Compound	Space group	System	Theory	Result
Lu2NiSi6	C2/m	-	DFT-r2SCAN	average volume per atom 16.6 Å^3/atom
CsNa2P11	P21	-	DFT-r2SCAN	average volume per atom 27.5 Å^3/atom
In3Zr8N9	R-3m	-	DFT-r2SCAN	calculated density 6.92 g cm⁻³; atomization energy per atom 6.36 eV per atom; electronic density of states at the Fermi level N(EF) 0.302 per eV per atom
Au3BiO6	R3m, #160	(11-20) surface plane	DFT-r2SCAN	ionisation energy 7.25 eV
BaCs2O8Rb2SrTh2	P2, #3	-	DFT-r2SCAN	calculated density 6.18 g cm⁻³; E_compound − E_competing phases -3 meV atom⁻¹; atomization energy per atom 5.35 eV per atom
NaOs6Si6Sr2Th2	I4/mmm, #139	-	DFT-r2SCAN	calculated density 9.22 g cm⁻³; E_compound − E_competing phases 6 meV atom⁻¹; atomization energy per atom 6.14 eV per atom; electronic density of states at the Fermi level N(EF) 0.58 per eV per atom
Pd5TaTe	P4/mmm, #123	-	DFT-PBEsol	G 43 GPa; modulus of elasticity 117 GPa
AcCdSbSe	Pmmn, #59	-	r²SCAN+rVV10	bulk modulus B 54 GPa
As4Ge3Hf6Pt7	R3, #146	-	DFT-PBEsol	magnetic moment 0.00 μB/atom
BiAl3Te6	P-31c	-	DFT-r2SCAN	calculated bandgap energy 2.22 eV
AuC2V3	R-3m, #166	-	DFT-r2SCAN	E_form -0.51 eV per atom
F3O3TcZn	Pmn21, #31	-	DFT-r2SCAN	magnetic moment 0.00 μB/atom
Sc2Ga4O9	C2/m	-	DFT-HSE06	calculated lowest direct bandgap 4.75 eV; calculated fundamental gap including spin–orbit effects 4.75 eV
MoNbS3	P6322, #182	-	DFT-r2SCAN	average volume per atom 17.4 Å^3/atom
La3Ru2Tm2	C2/c, #15	(100) surface plane, alternative slab cut	DFT-r2SCAN	surface energy 0.82 J/m^2
LiTa3O8	P21/c	-	DFT-HSE06	E_form -2.89 eV per atom
O6PbSnTi	Pca21, #29	-	r²SCAN+rVV10	E_form -2.11 eV per atom
Be5Cu12Ge6PbSe24	C2, #5	-	DFT-HSE06	average volume per atom 21.2 Å^3/atom
MgGa2O4 (magnesium gallium oxide)	P4122, #91	-	r²SCANh	calculated bandgap energy 4.66 eV
Mg4O5Zn	C2/m, #12	-	DFT-HSE06	calculated bandgap energy 5.40 eV
AlLuRu	Pnma, #62	-	DFT-r2SCAN	magnetic moment 0.00 μB/atom
As4CdMg	F222, #22	-	DD-r²SCANH with spin-orbit coupling	calculated bandgap energy 1.59 eV
SnSi7	Cmcm	-	r²SCAN+rVV10	G 50 GPa; modulus of elasticity 127 GPa
Sr2Nb5O9	P4/mmm	-	DFT-r2SCAN	calculated density 6.28 g cm⁻³; E_compound − E_competing phases 17 meV atom⁻¹; atomization energy per atom 6.62 eV per atom; electronic density of states at the Fermi level N(EF) 0.15 per eV per atom